Calculated properties

r²SCAN gives AgSO4 (space group P-1) (+1.5% biaxial strain in the (010) plane) a density of electronic states g(E) within roughly 0.4 eV on either side of the Fermi level of 0.314 states/eV per atom, an energy difference ΔE with respect to the unstrained lattice of 0.693 meV/atom and a mean in-plane stress σ$_∥$ (positive = tensile) of 0.529 GPa.

r²SCAN+D3(BJ)-ATM gives Ag2SiS3 (space group Cc) (-3% uniaxial strain along [010], other dimensions held) a ⟨ε$_∞$⟩ of 6.356 and a zero-frequency electronic refractive index (directional average) of 2.521.